{"compound": "Ca2Ir2Al3", "space_group": "C2/m", "system": "neutral Ca on the Al site (Ca_Al) (next to 2 Al and 4 Ir), vs. pure elements, 28 atoms/cell", "method": "optB88-vdW", "remark": "doubtful: it includes the strain energy of another functional's geometry", "defect formation energy [eV]": 2.13}
{"compound": "Hf3B2", "space_group": "P4/mbm", "method": "DFT (r2SCAN)", "volume per atom [A^3/atom]": 14.5}
{"compound": "Au3Cu", "space_group": "R-3m", "system": "(11-20) surface, 5.7 Å film", "method": "SevenNet-0 (machine-learned potential)", "γ_surf [J m⁻²]": 1.00}
{"compound": "Ca2Rh3Zn", "space_group": "R-3m", "system": "Ga substituting for Zn (Ga_Zn), 1 in every 4 substituted", "method": "DFT (PBEsol)", "mean density of states in a window of roughly ±0.4 eV centred on EF [states/eV per atom]": 0.831}